Calculated properties

When Sc$_{5}$Ge$_{2}$Sb$_{2}$ (Cmce) is calculated with r2SCAN+rVV10, the volumetric mass density is 5.20 g/cm3, the energy relative to competing phases is -21 meV per atom, the atomization energy per atom is 4.91 eV/atom and the DOS at the Fermi level is 0.76 per eV per atom. Experiment gives AgInSe2 (I-42d) a cohesive energy of 3.122 eV per atom (heat of atomization). Experiment gives AgInSe2 (chalcopyrite, I-42d) a density of 5.81 g/cm³ (X-ray). When chalcopyrite AgInSe2 (I-42d) (no spin) is calculated with r2SCAN+rVV10, the volumetric mass density is 5.73 g/cm3 and the atomization energy per atom is 3.30 eV/atom. When In$_{26}$IrN$_{27}$ (F-43m) is calculated with r2SCANh, the volumetric mass density is 7.08 g/cm3 and the energy relative to competing phases is 99 meV per atom. We ran DFT-r2SCAN on Ge$_{6}$SiO$_{8}$ (F-43m) and found that its volumetric mass density is 4.08 g/cm3, its energy relative to competing phases is 169 meV per atom and its atomization energy per atom is 4.90 eV/atom.